α-Al2O3 in R-3c, tantalum interstitial defect (Ta_i), M_tot = 0 μ_B at q = +3, M_tot = 1 μ_B at q = +2, metastable state at q = +2 / HSE06 hybrid DFT (remark: one charge is never the lowest (negative U); it has rearranged away from the named sites) / mass-weighted atomic displacement between the relaxed +3 and +2 charge states 1.47 amu^½ Å / largest shift in atomic position between the relaxed +3 and +2 charge states 0.10 Å
InP, tantalum replacing indium (TaIn), M_tot = 0 μ_B at q = +2, M_tot = 1 μ_B at q = +1 / DD-r2SCAN / mass-weighted atomic displacement between the relaxed +2 and +1 charge states 1.52 amu^½ Å / largest shift in atomic position between the relaxed +2 and +1 charge states 0.04 Å
O_i point defect near the interface of a-HfO2 on a-InGa3Zn2O8, at a depth of 3.4 Å in amorphous HfO2 from interface 2, bonded to 2 Hf + 1 O for q = +2 and to 3 Hf for q = -2 / HSE06 hybrid DFT (remark: one site in one model; includes a wider rearrangement of the stack; the defect moves or rebonds away from this site; not converged with the cell's size; its depth differs with its charge; this method missed its lab check; includes rebonding) / ΔQ between the relaxed geometries of charge states +1 and -2 29.4 amu^½ Å
4H-SiC, complex of aluminum replacing silicon and aluminum replacing silicon (AlSi–AlSi), both on k sites of Si, spin moment 2 μB in charge state 0 and 1 μB in charge state -1, metastable in charge state -1 / r2SCAN meta-GGA (remark: the spin is unsure; a lower electronic state was found) / mass-weighted atomic displacement between the relaxed 0 and -1 charge states 0.19 amu^½ Å / largest shift in atomic position between the relaxed 0 and -1 charge states 0.01 Å
β-Si3N4 in P63/m, complex of a silicon-on-nitrogen antisite and a hydrogen interstitial defect (Si_N–H_i), 3-coordinate N site, mean N–Si bond length 1.74 Å, spin-only moments 1 μB (charge -1) and 0 μB (charge -2), charge -2 in a higher-lying local minimum / HISS (remark: one charge is never the lowest (negative U); the pair isn't bound at some charges) / mass-weighted atomic displacement between the relaxed -1 and -2 charge states 2.49 amu^½ Å / largest shift in atomic position between the relaxed -1 and -2 charge states 0.41 Å
low quartz (SiO2), complex of aluminum replacing silicon and a fluorine interstitial defect (Al_Si–F_i), M_tot = 1 μ_B at q = +1, M_tot = 0 μ_B at q = 0 / HISS (remark: the same atoms are lower as another defect) / mass-weighted atomic displacement between the relaxed +1 and 0 charge states 2.22 amu^½ Å / largest shift in atomic position between the relaxed +1 and 0 charge states 0.17 Å
α-quartz GeO2 in P3121, fluorine replacing oxygen (FO), M_tot = 0 μ_B at q = +1, M_tot = 1 μ_B at q = 0 / r2SCAN meta-GGA (remark: one charge is never the lowest (negative U)) / mass-weighted atomic displacement between the relaxed +1 and 0 charge states 6.34 amu^½ Å / largest shift in atomic position between the relaxed +1 and 0 charge states 0.74 Å
rutile TiO2 in P42/mnm, Pd on Ti's site, net spin 1 μB at charge -1 and 2 μB at charge -2 / HSE06 hybrid DFT (remark: depends on the cell's size) / mass-weighted atomic displacement between the relaxed -1 and -2 charge states 2.24 amu^½ Å / largest shift in atomic position between the relaxed -1 and -2 charge states 0.15 Å